compound  symmetry  case  functional  remark  result  lab value
CaTa2O6  C2/m, no. 12  -  r²SCAN  -  static k value 12.8  CaTa2O6 (phase not stated): static permittivity 21.2 (ceramic, sintered at 1600 C)
Ba4SrAu2S7O  Cm, no. 8  -  RS-DDH  -  calculated direct band gap 1.415 eV  -
MoN  P6_3/mmc, no. 194  ε_biax = +2.4% in the (11-20) plane, all other strains zero  HSE06  -  average DOS within approximately ±0.2 eV of the Fermi level 0.295 states/eV per atom; E_strained − E_unstrained 32.96 meV per atom; half-trace of the in-plane stress tensor (compression negative) 21.21 GPa  -
ZnPbF6  R-3, no. 148  uniaxial [1-100] strain of +2%  PBE0+SOC  -  calculated direct band gap 4.925 eV; E_strained − E_unstrained 0.485 meV per atom; uniaxial tensile stress (negative in compression) 0.520 GPa  -
CdHgSTe  Pmm2  -  PET-OMAD-S (machine-learned potential)  without LO-TO splitting  top zone-centre optical mode 239 cm-1  -
Ti2W3  R-3m, no. 166  biaxially strained by +1% in the (0001) plane  r²SCAN  -  a 4.530 Å; lattice constant c 13.58 Å; volumetric mass density 13.37 g/cm^3; average nearest-neighbor distance 2.691 Å; shortest W–neighbor distance in the first coordination shell 2.626 Å; longest W–neighbour distance in the first coordination sphere 2.782 Å  -
HfSSe  P6_3mc, no. 186  -  HSE06+D3(BJ)  -  calculated direct band gap 2.356 eV  -
ordered Sc0.75In0.25N  I4/mmm, no. 139  -  r²SCAN  -  calculated E_g 1.00 eV  -
CdZn2S3  I-4m2, no. 119  ε_biax = +3% in the (001) plane, all other strains zero  mBJ  -  calculated E_g 3.03 eV  -
RbKLiBi  P2_1/m, no. 11  -  PBEsol  -  formation energy from the elements -0.42 eV per atom  -
Ta4VN5  P-6m2, no. 187  -  HSE06  -  average DOS within approximately ±0.2 eV of the Fermi level 0.029 states/eV per atom  -
SnGe3Si6  R3m  +2.4% biaxial strain in the (0001) plane, other dimensions held  MACE-MPA-0 (machine-learned potential)  -  min. optical phonon freq. at Γ (imag. as negative) 51.17 cm-1  -
zincblende CdSe  F-43m, no. 216  uniaxial [110] strain of -1.5%  SevenNet-l3i5 (machine-learned potential)  -  E_strained − E_unstrained 0.840 meV per atom; uniaxial tensile stress (negative in compression) -0.598 GPa  -
Zr2WS6  C2/m, no. 12  -  r²SCAN  -  average DOS within approximately ±0.2 eV of the Fermi level 0.544 states/eV per atom  -
CrIr3  Pm-3m  -  TASK  doubtful  average DOS within approximately ±0.4 eV of the Fermi level 0.736 states/eV per atom; near-E_F spin polarization 28.06 %; maximum site-projected spin moment 2.988 μB  -
V2PtS2Se4  P3m1, no. 156  -  r2SCAN+rVV10  -  average DOS within approximately ±0.2 eV of the Fermi level 0.427 states/eV per atom; near-E_F spin polarization 77.78 %; maximum site-projected spin moment 1.363 μB  -
Zr4InSnN2  P-6m2, no. 187  -  HSE06  -  cell volume per atom 17.2 A^3/atom  -
Zn2HfSnO6  P2_1/c, no. 14  -  MACE-MPA-0 (machine-learned potential)  doubtful: the cell and its end members may not have kept one structure  mixing enthalpy with respect to Pnma ZnHfO3 and Pnma ZnSnO3 1.970 meV per atom  -
Al3N2P  I-4m2  -  HSE06  -  K_0 154 GPa  -
ordered AlP0.875As0.125  P3m1, no. 156  -  PBEsol  -  K_0 85 GPa  -
LuAuOS  Cmme, no. 67  -  PBEsol  -  formation energy from the elements -1.91 eV per atom  -
VFe3  Pm-3m, no. 221  uniaxial [111] strain of -0.5%  r²SCAN  doubtful  cell volume per atom 12.1 A^3/atom  -
Be3HgS3Se  P3m1  -  PBEsol  -  effective mass of electrons 0.29 mₑ  -
Ag3SbS2TeSe  P1  -  PBEsol+D3(BJ)  doubtful: it includes the strain energy of another functional's geometry  formation energy from the elements 0.01 eV per atom  -